First-principles data

* magnesium monoxide (Fm3̄m, No. 225), ε_biax = +1.5% in the (111) plane: DFT (PBE) calculated band gap 4.42 eV; vs lab value: unstrained MgO (Fm-3m): band gap = 8.0 eV (probably optical gap)
* Pt₅SSe₆Te₃ (P3m1, No. 156), ε_biax = -1% in the (0001) plane: r2SCAN+D3(BJ) lattice constant a 3.770 Å, density 9.346 g/cm³, mean distance to the nearest neighbour 2.548 Å, shortest distance from Pt to its first shell of neighbours 2.457 Å, longest distance from Pt to its first shell of neighbours 2.652 Å
* Co3Ni2Si10 (C2/m), +3% uniaxial strain along [010], other dimensions held: DFT (PBE) density of states within about 0.4 eV of the Fermi level 0.242 states/eV per atom, uniaxial stress, positive in tension 7.828 GPa
* Ta₄VCN₄ (Cm, No. 8), -1.5% [001] uniaxial strain: PET-MAD-S 1.6 (machine-learned potential) volume 10.4 Å³/atom